Calculated properties

Compound  System  Method  Remark  Result
the gas-phase ligand exchange ZrF4 + Si2H6 → ZrHF3 + SiH3SiH2F  -  ωB97M-V//ωB97X-D3(BJ)  not checked against measurements; the saddle lies below the separated products  H(TS) − H(separated reactants) at 298 K on the singlet (S = 0) surface 90.3 kJ/mol
gas-phase reaction BCl3 + H2O → BCl2(OH) + HCl  -  r²SCAN-D4//PBE0-D3(BJ)  not checked against measurements; the barrier from the reactants' complex may be much higher  ΔH^‡ at 298 K for one step, referenced to isolated reactants 24.7 kJ/mol
gas-phase reaction SiCl3OCH(CH2N(CH3)2)(CH3) → CH3CHCHN(CH3)CH3 + SiCl3OH  -  RPBE//PBE0-D3(BJ)  the same calculation in ωB97M-V missed its lab check on main-group barriers  enthalpy of activation at 298 K for a single step 172.3 kJ/mol
gas-phase reaction GaCl2(NEtMe) → GaHCl2 + MeN=CHMe  -  r²SCAN-D4//PBE0-D3(BJ)  not checked against measurements  ΔH‡ (298 K), one step 148.2 kJ/mol
gas-phase reaction Ni(CH2CHCH2)Cp → NiHCp + CH2CCH2  -  ωB97M-V//PBE0-D3(BJ)  this method missed its lab check on main-group barriers; the saddle lies below the separated products; a bond opens before this saddle, over an unknown barrier; the products need a change of spin  enthalpy of activation at 298 K for a single step 145.7 kJ/mol
protolysis reaction WF₆(g) + (CH₃)₃CNH₂(g) → W((CH₃)₃CNH)F₅(g) + HF(g)  -  ωB97M-V//ωB97X-D3(BJ)  this method missed its lab check on activation energies  H(TS) − H(separated reactants) at 298 K on the singlet (S = 0) surface 89.9 kJ/mol
gas-phase reaction IrCp(chd) + NH3 → Ir(NH2)(chd) + CpH  chd: 1,3-cyclohexadiene  ωB97M(2)//PBE0-D3(BJ)  not checked against measurements; the saddle lies below the separated products; the barrier from the reactants' complex may be much higher  ΔH^‡ at 298 K for one step, referenced to isolated reactants 173.9 kJ/mol
the gas-phase ligand exchange AlCl3 + SiH(CH3)3 → AlHCl2 + SiCl(CH3)3  -  PW6B95-D3(BJ)//ωB97X-D3(BJ)  not checked against measurements  H(TS) − H(separated reactants) at 298 K on the singlet (S = 0) surface 32.5 kJ/mol